Q: What does hybrid DFT (HSE06) give for Mg4NiO6 (C2/m) (NSP calculation)?
A: The calculated Eg^dir is 3.21 eV and the theoretical density is 3.97 g/cm^3.

Q: What does r2SCAN+U give for FeTi2O6 (P4_2/mnm)?
A: The theoretical density is 4.40 g/cm^3.

Task: estimate the SCAN result for InIr2O6 (Cmmm).
Answer: E_f -1.13 eV per atom

Q: What does r2SCAN+U give for NiIn3V4O16 (P-1)?
A: The shear elastic modulus is 48 GPa and the modulus of elasticity is 121 GPa.

Task: estimate the DFT (r2SCAN) result for the Li3CuGa2Al2Ge8N16 (11-1) surface (P1) (remark: may be polar).
Answer: surface energy γ 1.85 J/m²

Q: What does r2SCANh give for Ga16Al15Ge2As31 (R3m)?
A: The volume is 22.7 Å³/atom.

Q: What does DFT (r2SCAN) give for Tl4Sr3O5 (C2/m)?
A: The shear elastic modulus is 17 GPa and the modulus of elasticity is 42 GPa.

Q: What does DFT (r2SCAN) give for Mn2FeSn3 (Cmmm)?
A: The bulk modulus K is 74 GPa.

Task: estimate the DFT (r2SCAN) result for YNiSb2 (P4/nmm).
Answer: calculated band gap 0.00 eV

Task: estimate the DFT (r2SCAN) result for ordered Ga1.5Al0.5O3 (Cm).
Answer: bulk modulus K 188 GPa

Task: estimate the DFT (r2SCAN) result for Sc2S3 (Immm) (NSP calculation).
Answer: calculated band gap 1.43 eV
Measurements on Sc2S3 (Fddd) find a band gap of 2.78 eV.

Q: What does the study of doping limits (r2SCAN+rVV10, against HSE06's band edges) give for BaCaSi (Pnma)?
A: The CBM energy minus n-type Fermi-level pinning energy is -0.86 eV.

Q: What does r2SCAN+D4 give for La2PtAuBi2 (P-3m1)?
A: The volume is 27.3 Å³/atom.

Task: estimate the r2SCAN+rVV10 result for the CaMgSnS4 (110) surface (P4_122).
Answer: valence band maximum below the vacuum level 5.97 eV

Task: estimate the DFT (r2SCAN) result for Co5Al3Ge2 (R-3m).
Answer: largest atomic magnetic moment 0.77 μ_B, saturation magnetisation μ_0M_s 0.31 T, abs(P(EF)) 40 % and lowest energy among non-FM spin configurations, referenced to FM 29 meV per magnetic atom

Q: What does optB86b-vdW give for Mo3SeF24 (Fm-3m)?
A: The volume is 18.1 Å³/atom.

Q: What does DFT-PBEsol give for Ba2Zr6N9 (P-31m)?
A: The E_f is -1.60 eV per atom.

Q: What does DFT (r2SCAN) give for Hf2GaAl (P4/mmm)?
A: The average formation energy E_f for a vacancy set is 1.54 eV.

Q: What does r2SCAN+U give for SrV11As8O35 (P4)?
A: The theoretical density is 4.03 g/cm^3 and the formation energy with respect to competing phases is 36 meV per atom.

Task: estimate the DFT (r2SCAN) result for the CsCuAu4 (201) surface (Cmmm).
Answer: WF 3.48 eV

Q: What does DFT (r2SCAN) give for BiSbO3 (Pna2_1)?
A: The bulk modulus K is 26 GPa.

Q: What does DFT (r2SCAN) give for TiB4O2N4 (P-1)?
A: The E_f is -1.87 eV per atom.

Q: What does r2SCAN+U give for Ni6VO8 (Fm-3m)?
A: The theoretical density is 6.05 g/cm^3 and the formation energy with respect to competing phases is 48 meV per atom.

Task: estimate the DFT (r2SCAN) result for BaRuO4 (Pna2_1).
Answer: largest atomic magnetic moment 0.79 μ_B, saturation magnetisation μ_0M_s 0.00 T and lowest energy among non-FM spin configurations, referenced to FM -6 meV per magnetic atom

Q: What does DFT (r2SCAN) give for K2CeHgF8 (P4/n)?
A: The E_f is -3.12 eV per atom.

Task: estimate the r2SCAN+rVV10 result for InGa3As3P (Pmn21).
Answer: bulk modulus K 74 GPa

Q: What does hybrid DFT (HSE06) give for Zn5SbO7F (Imm2)?
A: The net magnetization is 0.00 Bohr magnetons per atom.

Task: estimate the r2SCAN+rVV10 result for PtTe2 (R-3m).
Answer: shear elastic modulus 19 GPa and modulus of elasticity 49 GPa

Q: What does DFT (r2SCAN) give for Mn3N4 (Pnma)?
A: The volume is 9.6 Å³/atom.

Q: What does r2SCAN+rVV10 give for the CeThO4 (0001) surface (P6_3mc) (remark: may be polar)?
A: The surface energy γ is 0.69 J/m².

Task: estimate the r2SCAN+rVV10 result for pyrite-type PtN2.
Answer: E_f 0.27 eV per atom

Task: estimate the hybrid DFT (HSE06) result for Zr(TeO3)2 (P2_1).
Answer: calculated Eg^dir 5.27 eV